{"compound": "sinoite (disilicon dinitride oxide)", "system": "vanadium substitutional on Si, charge -1, spin 1, about C1 symmetry, nucleus: Si with 1 O at 1.63 Å and 3 N at 1.67 to 1.74 Å, 3.02 Å from the atom with the most spin", "method": "HSE06 hybrid DFT", "Voronoi spin population of the atom [electrons]": 0.005, "PAW-sphere s spin population of the atom [electrons]": 0.002, "integrated p spin density inside the atomic PAW sphere [electrons]": 0.003, "atomic d spin population ρ_d (PAW sphere) [electrons]": 0.001}
{"compound": "gaseous P(OEt)2", "system": "name: diethoxophosphorus", "method": "binary-encounter-Bethe (BEB) theory on G0W0 levels//ωB97X-D3(BJ)", "remark": "not checked against measurements", "Maxwellian electron-impact ionization rate coefficient at T_e = 2 eV [m³/s]": 5.4e-16, "Maxwellian electron-impact ionization rate coefficient at T_e = 3 eV [m³/s]": 3.7e-15, "Maxwellian electron-impact ionization rate coefficient at T_e = 5 eV [m³/s]": 2.3e-14, "Maxwellian electron-impact ionization rate coefficient at T_e = 10 eV [m³/s]": 1.2e-13}
{"compound": "amorphous In-Ga-Zn oxide (In:Ga:Zn = 3:1:1)", "system": "O atom (bonded to 1 In and 2 Zn at 1.96 to 2.01 Å), defect-free, quenched sample 7", "method": "HSE06 on r²SCAN geometries", "remark": "such values missed their lab check; a learned potential made the glass", "C_Q (e²qQ/h) of ¹⁷O [MHz]": 5.69}
{"compound": "reaction of HF with SiF₃–OSi(OH)₃ (model compound for SiO₂) that cleaves the Si–O linkage in aqueous solution", "system": "associative attack at 1 molar etchant, with 4 more water molecules included explicitly", "method": "ωB97M-V/SMD//B3LYP-D4", "remark": "this method missed its lab check", "Gibbs energy of activation at 25 °C taken as the largest increase from the reactants or any preceding minimum [kJ mol⁻¹]": 25.5, "decadic logarithm of the Eyring–Polanyi rate per bond in s⁻¹ at 25 °C with etchant at 1 mol dm⁻³": 8.3}
{"compound": "amorphous indium zinc oxide with an atomic In:Zn ratio of 2:1", "system": "In atom (bonded to 5 O; to 6 O without the defect; 2.02 Å from the defect) at an O vacancy (charge +2; the missing O was bonded to 3 In; nearest metals In at 2.0 Å, In at 2.3 Å, Zn at 3.3 Å, In at 3.3 Å and In at 3.6 Å)", "method": "HSE06 on r²SCAN geometries", "remark": "such values missed their lab check, which had only other elements; a learned potential made the glass; the structure isn't a minimum in HSE06; includes a lasting rearrangement of the glass", "¹¹⁵In quadrupolar coupling constant C_Q [MHz]": 360}
{"compound": "one adsorbed Bi atom on the bare (110) surface of GaAs", "method": "HSE06+D3(BJ)//r²SCAN+rVV10", "remark": "the same calculation in r2SCAN+rVV10 missed its lab check on metal adatoms", "E_b of the adatom relative to the free atom (negative = bound) [eV]": -2.027}
{"compound": "the reaction SiH3Cl* → SiH3* + Cl* on Si-terminated tetragonal MoSi2(112) precovered with 6.5 Br per nm²", "system": "1.24 nm² cell", "method": "harmonic transition-state theory on optB88-vdW//rev-vdW-DF2", "remark": "the same calculation in rev-vdW-DF2 missed its lab check on clean surfaces' barriers; the layer has a lower arrangement that the search missed; the barrier may be too high, as the path starts above the reactants' lowest state; the surface itself rearranges; the layer rearranges into a higher form than its reference, and a lower one may exist", "log10 of the unblocked reaction probability per gas-surface encounter at 300 °C (no blocking by the layer)": -18.6}
{"compound": "wurtzite GaN doped with 8.33% Cr on the cation sites", "system": "stress-free, single Ga₄₄Cr₄N₄₈ special quasirandom structure, lowest-barrier path found without constraints for polarization reversal in 48 formula units", "method": "HSE06 on r²SCAN+rVV10 geometries", "remark": "not checked against measurements", "ferroelectric switching barrier [meV per formula unit]": 98.1}
{"compound": "amorphous indium gallium oxide with an atomic In:Ga ratio of 1:5", "system": "O atom (bonded to 3 Ga; 3.33 Å from the defect) at an O vacancy holding one H (charge +1; as H on metal; the missing O was bonded to 3 Ga; nearest metals Ga at 1.8 Å, Ga at 1.9 Å, Ga at 2.2 Å, Ga at 3.6 Å and Ga at 3.8 Å)", "method": "HSE06 on r²SCAN geometries", "remark": "such values missed their lab check; a learned potential made the glass", "C_Q (e²qQ/h) of ¹⁷O [MHz]": 6.01}
{"compound": "W(CO)₆ on the unhydroxylated, clean rutile TiO₂(110) slab", "system": "molecular adsorption, coverage 0.87 nm⁻²", "method": "RPBE-D3//r²SCAN+rVV10", "remark": "not checked against measurements; depends on the slab's thickness", "ΔE_ads (negative means binding) [eV]": -0.67}
{"compound": "[Cu(C₁₀H₁₂N₂O₈)(OH)]³⁻(aq)", "system": "distorted octahedral, doublet, ligand bound by 2 amine N and 3 carboxyl O; ligand, in any protonation state: ethylenediaminetetraacetate", "method": "ωB97M-V/SMD//B3LYP-D4 with no outer waters", "minimum Wiberg bond order between Cu and a carboxyl O of the ligand": 0.07, "WBI_max for Cu–O(carboxyl)": 0.17, "lowest Wiberg bond order from copper to the ligand's amine N": 0.04, "maximum Wiberg bond index between Cu and ligand amine N": 0.18, "Cu–OH Wiberg bond index": 0.29}
{"compound": "hydroxylated (010) surface of β-Ga₂O₃ with terminal and bridging OH densities of 5.8 and 5.8 nm⁻², respectively", "system": "reaction O-InCl2* + H2O → O-InCl(OH)* + HCl (co-reactant's ligand exchange; following O-H* + InCl3 → O-InCl2* + HCl; the grafted In is bonded to one O and two OH of the surface), periodic surface cell, 1.37 nm²", "method": "r²SCAN+rVV10", "R(H-Cl) in the transition-state geometry, new bond [Å]": 1.39, "R(In-O) in the transition-state geometry, new bond [Å]": 2.25, "d(O–H) at the TS (bond cleaved) [Å]": 1.47, "d(Ga–Cl) at the TS (bond cleaved) [Å]": 4.04, "d(In–Cl) at the TS (bond cleaved) [Å]": 3.07, "lower-bound estimate of the transition structure's imaginary frequency [cm⁻¹]": 78}
{"compound": "a shorted capacitor of polar (Pca21) ZrO2 (001) between Ti-ended TiN(111) electrodes", "system": "8 cation planes thick, rock-salt TiN strained to fit the film, abrupt single-domain model, polarization counted from cubic fluorite, with 1/2 O added and 1/2 H added for each outermost cation at its top interface, polarized away from the top interface", "method": "r²SCAN+rVV10", "remark": "not checked against measurements; a band edge is near the Fermi level in r2SCAN+rVV10, so carriers may spill into the film; electrons in the film probably pin an interface's barrier; a band edge is near the Fermi level in r2SCAN+rVV10, so carriers may spill into the film in the reference capacitor; electrons in the film probably pin an interface's barrier in the reference capacitor", "change in the top electron barrier on going from the stoichiometric to the off-stoichiometric interface [eV]": -0.03}
{"compound": "hydroxylated monoclinic HfO2(001), with 7.6 bridging OH per nm²", "system": "Cl atom (bonded to B; accepting an H bond from O; one of 2 alike) of intact adsorbed BCl3, coverage 0.95 per nm²", "method": "PBEsol ΔSCF on r²SCAN+rVV10 geometries", "remark": "its lab check passed, but had no case like this", "Cl 2p3/2 binding energy (referenced to the vacuum level of the adsorbate-free surface, calibrated to one measured line) [eV]": 204.31}
{"compound": "amorphous tin zinc oxide (Sn:Zn = 2:1 in atomic ratio) with interstitial hydrogen", "method": "DD-PBE0", "remark": "a learned potential made the glass; not checked against measurements; some of its traps are shallow in r2SCAN, and may ionise in a larger cell", "site-to-site spread (1σ) in the energy of an OH group next to two trapped electrons, referenced to the hydride, for charge state -1 [eV]": 0.60}
{"compound": "amorphous In-Ga oxide (In:Ga = 1:1)", "system": "Ga atom (neighbours O at 1.85, 1.86, 1.94 and 2.05 Å; H at 1.80 Å; nearest metal Ga at 2.91 Å; 1.6 Å from the defect) at an O vacancy holding one H (charge +1; as H on metal; the missing O was bonded to 1 In and 2 Ga; nearest metals Ga at 1.6 Å, In at 2.1 Å, Ga at 2.1 Å, In at 3.5 Å and Ga at 3.7 Å)", "method": "r2SCAN meta-GGA", "remark": "not checked against measurements; a learned potential made the glass; without the cell's charged background, about 0.2 eV higher per unit of positive charge; with the core hole its sign may differ", "Ga 1s XPS binding energy shift (initial-state approximation) referenced to the mean of all Ga sites in the defect-free film [eV]": 0.58, "initial-state Ga 1s core-level binding energy shift relative to the same atom in the defect-free structure [eV]": 0.66}